Simulation summary

* chalcopyrite CuBSe2 (I-42d): DFT-r2SCAN formation energy -0.19 eV/atom
* SnVO4 (Cmmm): DFT-HSE06 (remark: the magnetic order is undecided) largest atomic moment 0.81 μB, magnetisation 0.18 T, lead of parallel spins over the best other order 0.0 meV per magnetic atom
* CdZr2O5 (Cmcm): DFT-HSE06 theoretical band gap 5.13 eV
* Zn3Te2Se (Cc): DFT-HSE06 theoretical band gap 2.08 eV
* YCu2ScTe4 (P2/m): PBE0 theoretical band gap 1.54 eV
* Cu2MgSiS4 (I-42m): HSE06+D3 magnetic moment 0.00 μB/atom
* YCu2Al (Fm-3m): DFT-r2SCAN resistivity at 300 K of a square wire 8 nm wide in r2SCAN, with any correction for spin-orbit coupling 39.8 μΩ cm, Drude lifetime of the electrons at 300 K in r2SCAN, with any correction for spin-orbit coupling 7.1 fs, phonon-limited resistivity at 77 K by Ziman's formula 5.78 μΩ cm, plasma energy in r2SCAN, with any correction for spin-orbit coupling 4.98 eV, rise of the phonon-limited resistivity with temperature at 300 K in r2SCAN, with any correction for spin-orbit coupling 0.348 % per K, ratio of the highest to the lowest resistivity by direction in r2SCAN, with any correction for spin-orbit coupling 1.00
* CaIrSi3 (I4mm): DFT-r2SCAN formation energy -0.67 eV/atom
* WS2 (R3m): PBEsol, with HSE06's band energies momentum relaxation time of holes 250 fs, hole mobility along c, where the crystal is tetragonal, trigonal or hexagonal 440 cm²/(V s), hole mobility from full matrix elements, along the best axis 1000 cm²/(V s), size of the Seebeck coefficient with 10¹⁸ holes per cm³, by that model 380 μV/K, holes' density-of-states mass on HSE06's bands 0.53 mₑ, electron mobility in the basal plane, where the crystal is tetragonal, trigonal or hexagonal 1400 cm²/(V s)
* BaMn2O(PO4)2 (C2), temperature: 300: Boltzmann equation in the hybrid HSE06 mean width of the phonons, as a share of their frequency, at 300 K by the Boltzmann equation in HSE06 2.08 %, share of the lattice thermal conductivity that is tunnelling between modes at 300 K by the Boltzmann equation in HSE06 8.93 %
* ZnSnNb2O8 (C2/c), temperature: 300, grain: 20, mass of: Sn, mass: 47.9: Boltzmann equation in the hybrid HSE06, with Sn's mass set to 47.9 mean lattice thermal conductivity in grains of 20 nm at 300 K by the Boltzmann equation in HSE06, with one element's mass changed 2.48 W/(m K)
* gamma-CuI (F-43m): r2SCAN+rVV10 formation energy -0.17 eV/atom [lab value: formation enthalpy = -67.8 kJ/mol (marshite, 298 K)]